Crystal	Space group	Functional	Result
tetragonal BCaCoH	P4/nmm	PBEsol+DMFT at 600 K with a fixed double counting, paramagnetic	paramagnet's gap by DMFT 0.0 eV; mass enhancement by DMFT 1.10; electronic heat capacity coefficient γ by DMFT, per formula unit 3.1 mJ/(mol K²); largest instantaneous local moment along one axis by DMFT 1.39 μB; paramagnet's largest lasting local moment along one axis by DMFT 0.00 μB
InAlSe2S	Cmc21	r2SCAN+rVV10	volume 24.6 Å³ per atom